[mBEEF] KLiPdCl₆ [P312, trigonal], ε_biax = -0.8% in the (112̄0) plane: computed smallest direct gap = 1.961 eV
[DFT (PBEsol)] SrPtZnAl₂ [I4mm, tetragonal]: computed band gap = 0.0 eV
[DFT-LDA] CaPt₂Sn [P4/mmm, tetragonal]: formation energy = -0.7 eV/atom
[DFT (PBEsol)] L12 trinickel aluminide, ε_biax = -0.8% in the (001) plane: volume = 11 Å³/atom
[MS1] CdIn2SnO6 [R3]: hole mass (harmonic mean over directions) = 1.877 m_e
[DFT (r2SCAN)] SrMgCu2As2 [P-3m1]: lowest optical phonon at the zone centre (negative if imaginary) = 60.05 cm⁻¹
[r2SCAN+D3(BJ)-ATM] caesium hexachloroantimonate (CsSbCl₆) [R3̄, rhombohedral], ε_biax = +2.4% in the (0001) plane: energy relative to the unstrained cell = 2.615 meV/atom, mean in-plane stress, positive in tension = 0.530 GPa
[DFT (PBEsol)] LaY₃Fe₄C₄ [I4mm, tetragonal]: lowest optical phonon at the zone centre (negative if imaginary) = 89.32 cm⁻¹
[DFT (r2SCAN)] LiYS₂ [I4₁/amd, tetragonal]: volume = 21 Å³/atom
[DFT (r2SCAN)] Sc₄Ir₂Cu [R3̄m, rhombohedral]: resistivity at 300 K = 23 μΩ cm
[r2SCAN+rVV10] MgTaF₆ [Fm3̄m, cubic]: formation energy = -3.4 eV/atom
[optB88-vdW] Lu₂HfIr₃Co₃In₃ [Imm2, orthorhombic] (remark: not the ground state; doubtful: it includes the strain energy of another functional's geometry): formation energy = -0.4 eV/atom
[DFT (PBEsol)] IrSnTe₄ [C2/m, monoclinic], uniaxially strained by +3% along [001]: computed band gap = 0.0 eV
[DFT (PBEsol)] Zr₂ZnGa [P4/mmm, tetragonal]: formation energy = -0.4 eV/atom
[DFT (PBEsol)] AgSn [Pmma, orthorhombic]: density of states within about 0.2 eV of the Fermi level = 0.317 states/eV per atom, mean Fermi velocity = 10.84 10⁵ m/s, Drude plasma energy (mean over directions) = 7.943 eV, resistivity times mean free path, ρλ (mean over directions) = 9.934 10⁻¹⁶ Ω m²
[DFT (r2SCAN)] V4ZnAlC2 [P-6m2]: volume = 12 Å³/atom
[N12] Ti₆In₂CN [Fm3̄m, cubic]: density of states within about 0.4 eV of the Fermi level = 0.887 states/eV per atom, energy of mixing from Ti3InN and Ti3InC in the Pm-3m structure = -5.700 meV/atom
[hybrid DFT (HSE06)] CuAlSn [F4̄3m, cubic]: volume = 19 Å³/atom
[hybrid DFT (HSE06)] YCo₄Ga [F4̄3m, cubic]: formation energy = -0.3 eV/atom
[hybrid DFT (HSE06)] scheelite-type SrMoO4 [I41/a], +1.5% biaxial strain in the (001) plane, other dimensions held: computed band gap = 5.3 eV
[DFT (PBEsol)] Ta₂NbSi [Ama2, orthorhombic], ε_biax = +0.5% in the (010) plane: volume = 16 Å³/atom
[rVV10] GeBi₂SeTe₃ [R3m, rhombohedral], ε_biax = +1.2% in the (112̄0) plane: lowest optical phonon at the zone centre (negative if imaginary) = 28.62 cm⁻¹
[hybrid DFT (HSE06)] Pd3FeCu2 [P4/mmm]: lowest optical phonon at the zone centre (negative if imaginary) = 99.83 cm⁻¹
[DFT (r2SCAN)] BaSrSbF [P4/nmm, tetragonal]: hole mass (harmonic mean over directions) = 0.816 m_e